compound	space group	theory	result	experimental value
DySbTe	P4/nmm	DFT (PBE)	calculated density 8.07 g/cm^3; formation energy with respect to competing phases -56 meV per atom; electronic density of states at the Fermi level N(E_F) 0.25 per eV per atom	-
VCuKO₄	I-4	DFT (r2SCAN)	calculated density 3.30 g/cm^3; formation energy with respect to competing phases 46 meV per atom; E_coh 4.95 eV atom⁻¹	-
ordered NiSn₀.₂Si₀.₈	Cmc2₁	DFT (r2SCAN)	ΔH_f -0.4 eV atom⁻¹	-
HoH2	Fm-3m	DFT (r2SCAN)	calculated density 8.17 g/cm^3; formation energy with respect to competing phases -27 meV per atom; electronic density of states at the Fermi level N(E_F) 0.20 per eV per atom	density 8.04 g/cm³ (fluorite)
In₂Cd₃S₆	R3	HSEsol	calculated minimum direct band gap 2.22 eV; calculated density 4.49 g/cm^3; formation energy with respect to competing phases 48 meV per atom	-
α-CsCl	-	r²SCAN+rVV10	calculated density 4.10 g/cm^3; formation energy with respect to competing phases -361 meV per atom; E_coh 3.39 eV atom⁻¹	density 3.99 g/cm³ (CsCl structure, 295 K), cohesive energy 153.1 kcal/mol
TlZr₂Ge₂Te₂	I4/mmm	DFT (r2SCAN)	maximum on-site magnetic moment 0.05 μ_B; magnetization 0.02 T; Fermi-level spin polarization magnitude 3 %; min(E_non-FM) − E_FM 2 meV per magnetic atom	-
CaI₂	Fd-3m	r²SCAN+rVV10	magnetization M 0.0 Bohr magnetons per atom	-